Calculated properties

MnTiF6 in Fm-3m, neutral Mn vacancy, 32-atom cell, from the pure elements by HSE06 (remark: doubtful: it includes the strain energy of another functional's geometry) → defect formation energy 9.1 eV
ordered Sn0.1875Si0.8125 in Cm, neutral V_Si center (site 5 of 13), supercell of 32 atoms, under silicon-rich conditions by r2SCAN (remark: doubtful) → defect formation energy 1.9 eV
SrFe2P4 in I4/mmm, neutral V_Sr center, relative to the pure elements, supercell of 28 atoms by r2SCAN → defect formation energy 3.6 eV
GaGe2Sb in I-42d, neutral Li_i center, relative to the pure elements, supercell of 32 atoms by SevenNet-0 (machine-learned potential) → defect formation energy -0.7 eV
N2H3I3 in P2_1/m, neutral V_I center (site 2 of 3), relative to the pure elements, supercell of 32 atoms by PBEsol+D3(BJ) (remark: doubtful: it includes the strain energy of another functional's geometry) → defect formation energy 1.7 eV
Hf3PtSe8 in P-3m1, neutral Hf_i center, relative to the pure elements, supercell of 36 atoms by rVV10 → defect formation energy -0.3 eV
La7Ir3 in P6_3mc, neutral Ir_i center, supercell of 40 atoms, under iridium-rich conditions by BLYP (remark: doubtful: it includes the strain energy of another functional's geometry) → defect formation energy -0.7 eV
Nb3Cu in P4/nmm, neutral O interstitial, 32-atom cell, Cu-rich by MACE-MPA-0 (machine-learned potential) → defect formation energy -1.9 eV
La2SbTe3 in P4/nmm, neutral V_Te center (site 3 of 3), relative to the pure elements, supercell of 24 atoms by HSE06 (remark: doubtful: it includes the strain energy of another functional's geometry) → defect formation energy 3.1 eV
Si6Ge5Sn in Pm, neutral Li interstitial, 24-atom cell, from the pure elements by LDA (remark: doubtful: it includes the strain energy of another functional's geometry) → defect formation energy -0.1 eV
TiCo2Pt in P4/mmm, neutral V_Ti center, relative to the pure elements, supercell of 32 atoms by SOGGA (remark: doubtful: it includes the strain energy of another functional's geometry) → defect formation energy 4.8 eV
TaMoS3Se in P3m1, neutral Mo_S center (site 3 of 6), relative to the pure elements, supercell of 36 atoms by MACE-MPA-0 (machine-learned potential) (remark: doubtful: it includes the strain energy of another functional's geometry) → defect formation energy 3.4 eV
Mn2FePdNi8 in Amm2, neutral Fe_Ni center (site 5 of 5), relative to the pure elements, supercell of 24 atoms by PET-OMat-S (machine-learned potential) → defect formation energy 0.3 eV
Sn3Ge3Se5Te in P1, neutral Te-on-Sn antisite (next to 5 Se and 1 Te), 36-atom cell, from the pure elements by optB88-vdW (remark: doubtful: it includes the strain energy of another functional's geometry) → defect formation energy 1.6 eV
ordered Y4Ge2.5Sn0.5 in I-4, neutral Sn_Ge center (site 1 of 2), relative to the pure elements, supercell of 28 atoms by HSE06 (remark: doubtful: it includes the strain energy of another functional's geometry) → defect formation energy 0.4 eV
V2Pt9Zn in P4/mmm, neutral Pt vacancy (site 3 of 4), 48-atom cell, from the pure elements by r²SCAN+D3(BJ)-ATM (remark: doubtful: it includes the strain energy of another functional's geometry) → defect formation energy 1.9 eV
Tl2PtCl5Br in I4mm, neutral V_Pt center, relative to the pure elements, supercell of 36 atoms by r2SCAN → defect formation energy 4.0 eV
NbAu4Ag in P4/mmm, neutral V_Ag center, relative to the pure elements, supercell of 24 atoms by mBEEF (remark: doubtful: it includes the strain energy of another functional's geometry) → defect formation energy 0.7 eV
Ta2AgAl3 in P6_3/mmc, neutral Al_Ag center, relative to the pure elements, supercell of 36 atoms by r²SCAN+SOC (remark: doubtful: it includes the strain energy of another functional's geometry) → defect formation energy -0.2 eV
Y2MnNi4P3 in P-4m2, neutral P vacancy (4-fold site), 40-atom cell, from the pure elements by r²SCAN+rVV10 (remark: doubtful: it includes the strain energy of another functional's geometry) → defect formation energy 4.2 eV
Ti3SiGe2 in P6_3/mmc, neutral V_Ti center (next to 6 Ge), relative to the pure elements, supercell of 36 atoms by LDA (remark: doubtful: it includes the strain energy of another functional's geometry) → defect formation energy 3.4 eV
Sc3P in Pnma, neutral V_P center, supercell of 32 atoms, under scandium-rich conditions by r²SCAN+rVV10 → defect formation energy 0.8 eV
ordered Ge0.9375Si0.0625 in Cm, neutral V_Si center, supercell of 64 atoms, under germanium-rich conditions by r2SCAN (remark: doubtful: the k-mesh, or the interpolation on it, may be too coarse) → defect formation energy 3.0 eV
CsCl-type CaPd, neutral B_i center, supercell of 32 atoms, under calcium-rich conditions by SevenNet-l3i5 (machine-learned potential) → defect formation energy 1.0 eV
CaAgF3 in R3c, neutral Ag_Ca center, relative to the pure elements, supercell of 30 atoms by PET-OMat-S (machine-learned potential) → defect formation energy 8.2 eV
NbW2ReSe8 in Imm2, neutral Se vacancy (site 4 of 4), 24-atom cell, from the pure elements by PET-MAD-S 1.6+D3(BJ) (machine-learned potential) → defect formation energy 2.8 eV
Hf2Sn2S7Se in Pm, neutral V_S center (site 6 of 7), relative to the pure elements, supercell of 24 atoms by r²SCAN+D3(BJ) → defect formation energy 2.3 eV
ScCuZrSe4 in Imma, neutral O_i center, relative to the pure elements, supercell of 28 atoms by LDA (remark: doubtful: it includes the strain energy of another functional's geometry) → defect formation energy -1.8 eV
SrInGeH in P3m1, neutral In vacancy, 36-atom cell, from the pure elements by HSE06 (remark: doubtful: it includes the strain energy of another functional's geometry) → defect formation energy 2.8 eV
Ba4Ag3Cu in Pmm2, neutral V_Ba center (next to 7 Ag), relative to the pure elements, supercell of 32 atoms by LDA (remark: doubtful: it includes the strain energy of another functional's geometry) → defect formation energy 2.6 eV
Rb2Te5 in C2/m, neutral V_Rb center, supercell of 28 atoms, under rubidium-rich conditions by PET-OMAD-S (machine-learned potential) → defect formation energy 2.4 eV
ordered Cd0.4Zn0.6Se in R3m, neutral V_Se center (site 4 of 5), relative to the pure elements, supercell of 40 atoms by r²SCAN+SOC (remark: doubtful: it includes the strain energy of another functional's geometry) → defect formation energy 2.8 eV